## elpasolite-type GaNaK2F6, (110) surface
DFT-r2SCAN results
valence band maximum below the vacuum level: 8.09 eV

## MgLi6 in No. 148, (10-10) surface
DFT-r2SCAN results
surface energy per unit area: 0.56 J/m2

## Sr3Cu2Si3 in Amm2
DFT-PBEsol results
V/N: 24.9 Å³/atom

## zinc-blende CuBr
r²SCAN+rVV10 results
E_form: -0.30 eV/atom
measured: formation enthalpy = -104.6 kJ/mol (sphalerite)

## TaNbO4 in C2/m
strained cells' levels (r²SCAN, without spin-orbit coupling) results
hole deformation potential: 2.5 eV

## Sn2La2O7 in No. 14
DFT-HSE06 results
theoretical band gap: 3.60 eV
measured: Sn2La2O7 (pyrochlore, Fd-3m): band gap = 4.3 eV

## Ti3GeO8 in No. 21, gap: HSE06, wavelength: 589, thickness: 500
an independent-particle absorption spectrum (r²SCAN, shifted to HSE06's gap) results
theoretical optical absorption edge minus bandgap: 0.24 eV
refractive index n (λ = 589 nm): 2.28
birefringence at 589 nm: 0.010

## SnSc4N3 in No. 194
DFT-r2SCAN results
density: 5.02 g/cc
energy relative to the most stable decomposition products: 4 meV per atom
cohesive energy Ec: 6.01 eV/atom
total density of states (TDOS) at EF: 0.17 per eV per atom

## Pb3BaLi2 in No. 191
DFT-r2SCAN results
shear modulus μ: 16 GPa
Young's modulus: 40 GPa

## Zn2TeS in No. 115
DFT-HSE06 results
E_form: -0.73 eV/atom

## TiLi2O3 in No. 12
DFT-HSE06 results
theoretical band gap: 4.82 eV

## Mn3ZnN in Pm-3m
DFT-PBEsol results
remark: the magnetic order is undecided
largest local moment: 1.96 Bohr magnetons
magnetization: 0.19 T
magnitude of the spin polarisation of the Fermi-level density of states: 7 %
E(lowest non-FM order) − E(FM): -20 meV per magnetic atom
measured: ordered moment = 1 μB (cubic, for Mn, 4.2 K, Mn II site)

## ottemannite Sn2S3, temperature: 600, carriers: electrons, doping: 19
DFT-r2SCAN results
μe (AMSET, 600 K, second-best axis): 13 cm²/(V s)
relative contribution of polar optical phonons to electron scattering in the pure crystal at 600 K: 92 %
polar optical phonon scattering rate of electrons in the pure crystal at 600 K: 222.5 per ps
electron drift mobility μ computed using AMSET at a carrier density of 10¹⁹ cm⁻³ and 600 K: 11 cm²/(V s)
electrical conductivity at an electron concentration of 10¹⁹ cm⁻³ and 600 K (AMSET): 18 S/cm
AMSET-calculated best-axis power factor (PF) at 600 K, maximized over electron concentration: 20.6 μW/(cm K²)

## Ga4CdAs4S in No. 160, temperature: 300
DFT-r2SCAN results
largest principal value of the r2SCAN BTE lattice thermal conductivity tensor at 300 K: 19.30 W/(m·K)
r2SCAN-BTE orientationally averaged lattice thermal conductivity at 300 K in the isotopically pure limit: 16.40 W/(m·K)
r2SCAN BTE 4ph share of heat-carrying phonon scattering at T = 300 K: 12.0 %
cutoff MFP giving half of the total lattice thermal conductivity at 300 K by the BTE with the r2SCAN meta-GGA: 93.2 nm
lattice thermal conductivity along the a axis at 300 K from the Boltzmann transport equation with r2SCAN: 19.30 W/(m·K)
κ_lat,b (300 K, BTE, r2SCAN): 19.30 W/(m·K)

## Sb2OTe2 in No. 129, (210) surface
r²SCAN+rVV10 results
remark: perhaps lowered by a distortion
surface energy per unit area: 0.18 J/m2

## ScSbS3 in P21/m
G0W0 with spin-orbit coupling results
theoretical band gap: 1.78 eV

## ZnYAsO in No. 129
Boltzmann equation in r²SCAN results
r2SCAN BTE coherent share of κ_lat at 300 K: 3.00 %
lattice thermal conductivity anisotropy ratio κ_max/κ_min at 300 K (BTE, r2SCAN): 2.17
lattice contribution to the thermal conductivity along the least conducting axis at 300 K, calculated by solving the BTE with the r²SCAN functional: 3.02 W/(m·K)
mean relative phonon linewidth at 300 K (BTE, r2SCAN): 2.40 %
r²SCAN-calculated mean κph at 300 K: 5.4 W/(m·K)

## ZrFeSi in Pnma
DFT-r2SCAN results
V/N: 15.4 Å³/atom

## Ti2Cr4O9 in No. 9
r²SCAN+U results
theoretical band gap: 1.04 eV

## cubic SnSrO3
TASK results
theoretical TASK lowest direct band gap minus fundamental band gap: 0.87 eV

## Y15TmO24 in No. 5
DFT-HSE06 results
remark: 4f levels left out
theoretical minimum direct energy gap: 5.68 eV
theoretical energy gap including spin-orbit interaction: 5.64 eV

## Mg2ZnO3 in P-3m1, temperature: 300, grain: 20, mass of: Zn, mass: 112.4
Boltzmann equation in r²SCAN, with Zn's mass set to 112.4 results
wave-like tunneling fraction of the lattice thermal conductivity at 300 K from the Boltzmann transport equation in r2SCAN with the mass of one element altered: 4.42 %
four-phonon contribution to the total scattering rate of heat-carrying phonons at 300 K with one element's mass modified (BTE, r2SCAN): 10.0 %
Λ50 at 300 K (phonon BTE, r2SCAN, mass of one element changed): 8.8 nm
r2SCAN phonon thermal conductivity in the a direction at 300 K from Boltzmann transport theory with one element's mass artificially altered: 12.36 W/(m·K)
phonon thermal conductivity along the b axis at T = 300 K from r²SCAN Boltzmann transport calculations with the mass of one atomic species modified: 12.36 W/(m·K)
κL along c at 300 K (r2SCAN BTE, mass of one atomic species changed): 7.27 W/(m·K)

## HoCoGe3 in Cmmm, (111) surface, no spin
DFT-r2SCAN results
work function Φ: 4.04 eV

## Ti6BN3 in No. 11
DFT-r2SCAN results
V/N: 11.4 Å³/atom

## Ag3SbS4 in No. 31
DFT-r2SCAN results
V/N: 24.2 Å³/atom

## Zn2HgMg2Se5 in No. 119
DFT-r2SCAN results
largest principal value of the r2SCAN BTE lattice thermal conductivity tensor at 300 K: 3.20 W/(m·K)

## Ga4Ni4Y3 in No. 217
DFT-r2SCAN results
largest local moment: 0.30 Bohr magnetons
magnetization: 0.09 T
magnitude of the spin polarisation of the Fermi-level density of states: 43 %
E(lowest non-FM order) − E(FM): 13 meV per magnetic atom

## calcite-type FeBO3 in R-3c, (10-14) surface
r²SCAN+U results
valence band maximum below the vacuum level: 7.28 eV

## AlHf in No. 123, (100) surface
DFT-r2SCAN results
surface energy per unit area: 1.90 J/m2

## Sr2Sc2Sn2O in I4/mmm, temperature: 300, mass of: Sc, mass: 300.0
Boltzmann equation in r²SCAN, with Sc's mass set to 300 results
remark: without scattering by electrons; metallic, and in good metals electrons carry most of the heat; the lattice part leaves out scattering by electrons, so may be too high
r2SCAN Boltzmann-transport lattice thermal conductivity κ_lat at 300 K, averaged over x, y and z, with the mass of one element artificially changed: 3.14 W/(m·K)
largest principal value of the r2SCAN BTE lattice thermal conductivity tensor at 300 K with the mass of one element artificially altered: 4.13 W/(m·K)
lowest directional κL at 300 K (r2SCAN, phonon BTE, mass of one element altered): 1.16 W/(m·K)
lattice thermal conductivity anisotropy κ_max/κ_min at 300 K with one element's mass changed (BTE, r2SCAN): 3.57
mean phonon thermal conductivity of the isotopically pure crystal at 300 K from the Boltzmann transport equation in r2SCAN, with the mass of one element altered: 3.20 W/(m·K)
r2SCAN phonon thermal conductivity in the a direction at 300 K from Boltzmann transport theory with one element's mass artificially altered: 4.13 W/(m·K)

## CuAlSiSe4 in I-4
r²SCAN with the gap of HSE06, with independent particles results
maximum refractive index over all polarization directions at a wavelength of 1550 nm: 2.53

## Sc4As3Te in No. 65
r²SCAN+rVV10 results
incompressibility: 88 GPa